Computed values

PET-OMat-S (machine-learned potential) run on Sc2ZnS (Cmcm, no. 63) finished: Voigt–Reuss–Hill shear modulus = 45.89 GPa, VRH-averaged elastic modulus E = 116.6 GPa, Poisson's ratio (Voigt–Reuss–Hill average) = 0.271, polycrystalline longitudinal sound velocity = 5.926 km/s, S-wave velocity of the polycrystalline material = 3.324 km/s, Debye temperature from elastic wave velocities = 414.7 K
GGA-PBEsol run on V2PdSi2 (P4/mbm, no. 127), biaxial ε_∥ = -2.25%, (001) plane finished: calculated band gap = 0.00 eV
DFT-LDA run on SnTe3 (P4/nmm, no. 129), initial space group P21/m finished: mean atomic volume = 30.8 Å^3/atom
rMS-RPBEl run on LaIrPd (Imma, no. 74), biaxial ε_∥ = +3%, (001) plane finished: DOS within ~0.2 eV of E_F = 0.638 states/eV per atom
optB86b-vdW run on Zr6WSb2 (P-62m, no. 189) finished: mean atomic volume = 21.8 Å^3/atom
r2SCAN+rVV10 run on L10 TiRh, biaxial ε_∥ = +2%, (001) plane finished: calculated band gap = 0.00 eV [measured: unstrained TiRh (phase not stated): band gap 0 eV (a metal, no gap)]
MACE-MPA-0 (machine-learned potential) run on Ta4Ni3 (P6/mmm) finished: lowest optical phonon frequency at Γ (imaginary shown as negative) = 72.13 1/cm
GW (G₀W₀@r2SCAN) run on Ba2HgAs2 (Cmc21, no. 36), biaxial ε_∥ = -1.6%, (001) plane finished: calculated band gap = 0.55 eV
SevenNet-l3i5 (machine-learned potential) run on LuMn2B6 (Immm, no. 71) finished: lowest optical phonon frequency at Γ (imaginary shown as negative) = 102.6 1/cm
PBEsol+D3(BJ) run on CdBi2S4 (R-3m, no. 166), -1.5% [1-100] uniaxial strain finished: hole effective mass m_h* harmonically averaged over directions = 0.348 m_e, strain-induced change in total energy = 1.230 meV atom⁻¹, tension-positive uniaxial stress = -1.145 GPa
r²SCAN run on Zr8MnNi (C2/m, no. 12), under uniaxial strain of +1.5% in the [010] direction, other dimensions fixed finished: DOS within ~0.2 eV of E_F = 1.128 states/eV per atom, strain-induced change in total energy = 2.759 meV atom⁻¹, tension-positive uniaxial stress = 2.708 GPa
MS0 run on Au2CuP (P4/mmm, no. 123) (remark: doubtful) finished: mean Fermi velocity ⟨v_F⟩ = 7.475 10⁵ m/s